Computed values

TiPt in P4/mmm was studied in HSE, where its computed energy gap equals 0.00 eV. A Se_O center (next to 1 Nb and 2 Ru) in RuNbO₄ in P4̄2₁m, no. 113 (1 in 16) was studied in GGA-PBEsol, where its substitution energy E_sub equals 4.31 eV. Hf₂ZrAl in P4/mmm, no. 123 was studied in vdW-DF-cx, where its electronic DOS in a window of about ±0.4 eV centered on the Fermi energy equals 0.805 states/eV per atom. The (010) surface of ordered NaCl₀.₈Br₀.₂ in C2/m, no. 12 (8.0 Å film) was studied in HISS, where its conduction band minimum below the vacuum level equals 1.62 eV. A neutral Mn vacancy in MnFe2Al in F-43m (32-atom cell) was studied in r²SCAN, where its electronic DOS in a window of about ±0.4 eV centered on the Fermi energy equals 0.941 states/eV per atom, its spin polarization near EF equals -2.78 % and its largest local spin magnetic moment μ_spin equals 3.330 μ_B. A neutral V_Al center (next to 2 Al, 8 Cu and 1 Ni) in NiCu₅Al₄ in Cm, no. 8 (30-atom cell) was studied in HSEsol, where its electronic DOS in a window of about ±0.4 eV centered on the Fermi energy equals 0.265 states/eV per atom. The (100) surface of TiGeO₄ in I4̄m2, no. 119 (5.6 Å film) was studied in r²SCAN, where its ionization potential equals 7.01 eV. Within HSEsol, a neutral V_Rh center in Rh₄Pt in I4/m, no. 87 (30-atom cell) is found to have an electronic DOS in a window of about ±0.4 eV centered on the Fermi energy of 0.972 states/eV per atom. Zn substituting for Si in Mn2Ni3Si in P63/mmc (1 in 6) was studied in GGA-PBEsol, where its electronic DOS in a window of about ±0.4 eV centered on the Fermi energy equals 0.707 states/eV per atom, its spin polarization near EF equals -23.96 %, its net spin magnetic moment per cell equals 47.8 μ_B and its largest local spin magnetic moment μ_spin equals 3.507 μ_B. Within BEEF-vdW, Y₂ZnGa₃ in P3m1, no. 156 (remark: doubtful: it includes the strain energy of another functional's geometry) is found to have a formation energy of -0.59 eV per atom. Within HSE, the (101) surface of scheelite CaWO₄ (9.5 Å film) is found to have a computed min. direct gap of 6.050 eV. Within mBEEF, a Cr_Si center (9-fold site) in Ta₅Si₃ in Fmmm, no. 69 (1 in 12) is found to have an electronic DOS in a window of about ±0.4 eV centered on the Fermi energy of 0.412 states/eV per atom. Within HSE, a Ni_Se center (site 2 of 3) in ZrSe₃ in P2₁/m, no. 11 (1 in 24) (remark: doubtful: it includes the strain energy of another functional's geometry) is found to have a substitution energy E_sub of 0.87 eV. Within r²SCAN, a Sn_Al center in Hf₂PdAl₃ in P6₃/mmc, no. 194 (1 in 18) is found to have an electronic DOS in a window of about ±0.4 eV centered on the Fermi energy of 0.722 states/eV per atom. Within HSE, Mg₃ZrPt₂ in Pmc2₁, no. 26 is found to have an electronic DOS in a window of about ±0.4 eV centered on the Fermi energy of 0.419 states/eV per atom. Within DFT-LDA, the (001) surface of Cr₂AgS₄ in C2/m, no. 12 (15.8 Å film) (remark: doubtful: it includes the strain energy of another functional's geometry) is found to have a surface formation energy of 1.18 J m⁻². Within BLYP, the (110) surface of Mg4Rh5Ge in P4/mmm (6.5 Å film) is found to have an electronic DOS in a window of about ±0.2 eV centered on the Fermi energy of 0.814 states/eV per atom. An Al_Sn center in Hf₂SnS₃Se₃ in P3m1, no. 156 (1 in 4) was studied in HSE06+D3(BJ) (remark: doubtful: it includes the strain energy of another functional's geometry), where its substitution energy E_sub equals -0.40 eV. CaCu₂Al in P6₃/mmc, no. 194 was studied in r²SCAN, where its average volume per atom equals 19.2 Å3/atom. Within HSEsol, a Pb_Sn center in ZnSnF₆ in R3̄, no. 148 (1 in 4) is found to have a computed widest gap in the density of states around EF of 5.185 eV and a computed ε(lowest unoccupied) − ε(highest occupied) of 5.185 eV. ordered Cu₂MgSi₀.₅Ge₀.₅Se₁.₅S₂.₅ in Cm, no. 8 was studied in HSE, where its crystallographic density Dx equals 4.086 g/cm³, its mean NN distance equals 2.281 Å, its lattice constant a equals 10.65 Å, its b equals 7.797 Å, its c-axis lattice parameter equals 7.839 Å and its β angle of the conventional unit cell equals 90.31 deg. SrMg₃ZnO₅ in Cm, no. 8 was studied in GGA-PBEsol (remark: doubtful), where its orientationally averaged effective hole mass (harmonic average) equals 2.148 m0. Within r²SCAN, a neutral V_Ti center (next to 1 Ir, 4 Rh and 9 Ti) in Ti₄IrRh in P4/mmm, no. 123 (24-atom cell) is found to have an electronic DOS in a window of about ±0.4 eV centered on the Fermi energy of 0.769 states/eV per atom. Zn substituting for Al in BaAl2O4 in P6322 (1 in 12) was studied in GGA-PBEsol, where its net spin magnetic moment per cell equals 1 μ_B and its largest local spin magnetic moment μ_spin equals 0.138 μ_B. Within PET-MAD-S 1.6 (machine-learned potential), Si substituting for Sn in Ta3Sn in Pm-3n (1 in 8) is found to have a substitution energy E_sub of -1.06 eV. Within r2SCAN+D3(BJ)-ATM, a Ge_Nb center in B-Nb₂O₅ (1 in 8) is found to have a net spin magnetic moment per cell of 1 μ_B and a largest local spin magnetic moment μ_spin of 0.743 μ_B. Within HSE, the (100) surface of Ti₃Ga in Pmmn, no. 59 (4.6 Å film) is found to have a computed energy gap of 0.00 eV. Within SCAN, a Cs_K center (next to 6 Bi and 8 K) in K₅AuBi₂ in R3̄m, no. 166 (1 in 20) is found to have a computed widest gap in the density of states around EF of 0.520 eV and a computed ε(lowest unoccupied) − ε(highest occupied) of 0.520 eV. Within r2SCAN+rVV10, the (110) surface of LiTaCoGa in F4̄3m, no. 216 (8.3 Å film) is found to have a surface formation energy of 2.43 J m⁻². Within r²SCAN, Hf₂Fe₂IrRhAl₂ in P4̄m2, no. 115 is found to have a computed energy gap of 0.28 eV. A neutral V_Se center (site 5 of 8) in ordered Hf₀.₈Zr₀.₂S₀.₄Se₁.₆ in P3m1, no. 156 (45-atom cell, from the pure elements) was studied in PET-OMat-S+D3(BJ) (machine-learned potential), where its E_form equals 3.11 eV. An Ag_Pd center (site 1 of 2) in D022 VPd₃ (1 in 24) was studied in HSE (remark: doubtful: it includes the strain energy of another functional's geometry), where its substitution energy E_sub equals 0.61 eV.